According to LAK on r²SCAN geometries, an O atom (bonded to 4 In; 3.95 Å from the defect) at an O vacancy (charge +2; the missing O was bonded to 4 In; nearest metals In at 2.3 Å, In at 2.3 Å, In at 2.5 Å, In at 2.7 Å and Ga at 3.8 Å) in amorphous oxide of In and Ga in the atomic ratio 2:1 (remark: such values missed their lab check; a learned potential made the glass) has an electric quadrupole coupling constant C_Q of the O-17 nucleus of -2.33 MHz.
According to r²SCAN+rVV10, the ligand transfer F* + AlCl2(CH3) → Cl* + AlFCl(CH3), which hands Cl to a top La atom (originally bonded to 9 F) on (0001) facet of LaF$_3$ (1.33 nm² cell) (remark: not checked against measurements) has a binding energy of the reactant on the surface before reaction (negative if bound) of -2.23 eV.
At the rev-vdW-DF2 level, the surface reaction SiCl$_4$* → SiCl$_3$* + Cl* on silicon-terminated CoSi$_2$(111) precovered with 3.4 acac/nm² (1.49 nm² cell, acac: acetylacetonate) (remark: this method missed its lab check on clean surfaces' barriers; the layer has a lower arrangement that the search missed; the barrier may be too high, as the path starts above the reactants' lowest state; the surface itself rearranges; counts from the reactant's rearranged layer; the top may be too high, as its layer is in a higher form than the reactant's; the barrier may be too low, as DFT didn't follow the whole path) shows a transition-state level on the energy profile, with the gas-phase reactant as zero of 0.79 eV.
According to r²SCAN, GaN (space group F-43m) (in shear on (111) along [11-2], other stresses relaxed) has a relative change in shear-plane spacing at 21% shear strain of -0.6 %, a relative change in shear-plane spacing at 24.5% shear strain of -0.9 %, a relative change in shear-plane spacing at 28% shear strain of -1.2 %, a relative change in shear-plane spacing at 31.5% shear strain of -1.6 %, a relative change in shear-plane spacing at 35% shear strain of -1.9 % and a relative change in shear-plane spacing at 38.5% shear strain of -2.2 %.
According to r²SCAN+rVV10, the band of the twist of NH2 bonded to Hf and Si (mixed with the wag of NH2 bonded to Hf and Si; the higher in wavenumber of 2 such; one mode per cell) at the reacting site before the step N-HfCl(NH2)2* + NH3 → N-Hf(NH2)3* + HCl (earlier: HfCl4 binds at N-H and loses Cl as HCl, then NH3 replaces the grafted group's Cl with NH2, releasing HCl (twice)) on β-Si$_3$N$_4$(0001) with 6.0 NH$_2$/nm² and 6.0 NH/nm² (1.5 nm² cell) (remark: such values missed their lab check in r2SCAN+rVV10) has an ω$_{harm}$ of 1066 cm⁻¹.
At the GGA-PBEsol level, the band of the symmetric Ru-C stretch of CH bonded to two C and Ru (one mode per cell) at the reacting site after the step RuCp2 → Ru(C5H5)* + C5H5* on pristine Al(111) (1.1 nm² cell) (remark: not checked against measurements; the product may have lower forms) shows a surface-normal component of the infrared intensity per cell of 0.2 km/mol.
According to optB88-vdW on rev-vdW-DF2 geometries, an ordered monolayer of the alcohol C10H5F17O (R-OH → RO* + ½ H2, R = 1H,1H,2H,2H-perfluorodecyl) on bare RuAl(110) (3.19 molecules per nm², 2 per cell) (remark: not checked against measurements; r2SCAN+rVV10's magnetism here may be an artefact) has a ΔE$_{rxn}$ per molecule (vs uncoated surface + gas, negative if favourable) of -2.25 eV.
At the r²SCAN level, a carbon–gallium defect pair (C$_{\mathrm{O}}$–Ga$_{\mathrm{In}}$) in bixbyite indium(III) oxide (space group Ia$\bar{3}$) (charge +4, C1 symmetry, local vibrational mode: the 2nd highest of 3 found about its light atoms) (remark: its lab check passed, but had no case like this; the defect has a further local mode, which wasn't calculated) shows a harmonic vibrational wavenumber of 1392 cm⁻¹ and a harmonic LVM frequency (defect carbon as ¹³C instead of ¹²C) of 1361 cm⁻¹.